1. orthorhombic Al1 O3 Y1 in Imma, no. 74, neutral Y vacancy (V_{Y}), 40-atom supercell: r²SCAN total spin moment per cell 3.001 μB, largest single-site spin moment (m_max) 0.608 μB
2. trigonal Ga1 N3 Sc1 Y1 in P3m1, no. 156, Cd replacing Ga (Cd_{Ga}), site fraction 1/4: LDA (remark: doubtful) total spin moment per cell 0.327 μB, largest single-site spin moment (m_max) 0.050 μB
3. rhombohedral ordered Na0.5Li0.5NbO3 in R3, no. 146, N replacing O (N_{O}) (3-fold site), N doping level: 16.7%: PBEsol total spin moment per cell 1 μB, largest single-site spin moment (m_max) 0.502 μB
4. rhombohedral Al1 O4 Sc1 Zn1 in R3m, no. 160, Mg replacing Sc (Mg_{Sc}), site fraction 1/4: LDA (remark: doubtful) total spin moment per cell 0.353 μB, largest single-site spin moment (m_max) 0.024 μB
5. trigonal ordered In2.5Ga0.5N2As in P31m, no. 157, Si replacing As (Si_{As}), site fraction 1/6: HSE06 (remark: doubtful) total spin moment per cell 1 μB
6. trigonal Co8 Nb1 Ta2 Ti1 in P3m1, no. 156, neutral Co vacancy (V_{Co}) (site 3 of 4), 36-atom supercell: PBEsol (remark: doubtful) total spin moment per cell 7.649 μB
7. Ba3ZrSnO7 in I4mm, neutral Ba vacancy (site 1 of 3), 24-atom cell: r²SCAN total spin moment per cell 2 μB, largest single-site spin moment (m_max) 0.268 μB
8. hexagonal F1 H2 La1 in P6/mmm, no. 191, neutral La vacancy (V_{La}), 32-atom supercell: RPBE (remark: doubtful) total spin moment per cell 0.491 μB, largest single-site spin moment (m_max) 0.052 μB
9. cubic Al1 N1 in Fm-3m, no. 225, Pb replacing Al (Pb_{Al}), site fraction 1/27: optB88-vdW total spin moment per cell 0.926 μB, largest single-site spin moment (m_max) 0.254 μB
10. monoclinic ordered Si0.5Ge2.5N4 in Pm, no. 6, neutral N vacancy (V_{N}) (site 3 of 8), 28-atom supercell: r²SCAN (remark: doubtful) total spin moment per cell 0.497 μB, largest single-site spin moment (m_max) 0.077 μB
11. tetragonal Al1 In5 P6 in P-4m2, no. 115, neutral In antisite on the P site (In_{P}) (site 3 of 3), 24-atom supercell: r2SCAN+D4 total spin moment per cell 0.000 μB, largest single-site spin moment (m_max) 0.000 μB
12. orthorhombic B1 N1 in Cmc2_1, no. 36, neutral interstitial B (B_{i}), 32-atom simulation cell, +1.6% equibiaxial strain parallel to (11-20): LAK total spin moment per cell 1 μB, largest single-site spin moment (m_max) 0.419 μB
13. rhombohedral Ge1 Lu1 O6 Sc1 Ti1 in R3, no. 146, Zr replacing Lu (Zr_{Lu}), site fraction 1/4: LDA total spin moment per cell 0.926 μB, largest single-site spin moment (m_max) 0.159 μB
14. tetragonal As1 Lu1 O4 in I4_1/amd, no. 141, neutral Lu vacancy (V_{Lu}), 48-atom supercell: PBEsol total spin moment per cell 3 μB, largest single-site spin moment (m_max) 0.198 μB
15. MgCdSn2O6 in R3, V substituting for Sn (site 1 of 2), 1 in 8: r²SCAN total spin moment per cell 1 μB, largest single-site spin moment (m_max) 0.786 μB
16. tetragonal Cu1 Na1 O1 in I4/mmm, no. 139, neutral interstitial Cu (Cu_{i}), 36-atom supercell: PBE (remark: doubtful: the moment doesn't fit the electron count, so bands are partly filled on this k-mesh) total spin moment per cell 0.895 μB, largest single-site spin moment (m_max) 0.135 μB
17. ScInAl2O6 in R3, Ge substituting for Al (site 1 of 2), 1 in 8: r²SCAN (remark: doubtful) total spin moment per cell 0.408 μB, largest single-site spin moment (m_max) 0.036 μB
18. tetragonal Cu1 Ga1 I4 in I-4, no. 82, neutral Ga vacancy (V_{Ga}), 30-atom supercell: PBE total spin moment per cell 1 μB, largest single-site spin moment (m_max) 0.113 μB
19. Cs2ClI in R-3m, neutral Cl interstitial, 28-atom cell: r²SCAN total spin moment per cell 1 μB, largest single-site spin moment (m_max) 0.239 μB
20. chalcopyrite CuGaSe2, neutral Cu antisite on the Se site (Cu_{Se}), 32-atom supercell: LDA (remark: doubtful) total spin moment per cell 0.001 μB, largest single-site spin moment (m_max) 0.000 μB
21. trigonal S1 Se1 Sn1 in P-3m1, no. 164, P replacing Se (P_{Se}), biaxially strained by -0.8% in the ordered crystal's own (0001) plane, 1 out of 8: r2SCAN+D3(BJ)-ATM (remark: doubtful: the moment doesn't fit the electron count, so bands are partly filled on this k-mesh) total spin moment per cell 0.778 μB, largest single-site spin moment (m_max) 0.247 μB
22. h-MgO, neutral Mg vacancy (V_{Mg}), 32-atom supercell: mBJ total spin moment per cell 2 μB, largest single-site spin moment (m_max) 0.562 μB
23. monoclinic Bi3 Sb1 Te6 in Cm, no. 8, neutral Bi vacancy (V_{Bi}) (site 3 of 3), 30-atom supercell: PBE+D3(BJ) (remark: doubtful) total spin moment per cell 0.019 μB, largest single-site spin moment (m_max) 0.002 μB
24. hexagonal Au1 La1 O2 in P6_3/mmc, no. 194, Mg replacing La (Mg_{La}), site fraction 1/8: PBEsol (remark: doubtful: the moment doesn't fit the electron count, so bands are partly filled on this k-mesh) total spin moment per cell 0.875 μB, largest single-site spin moment (m_max) 0.058 μB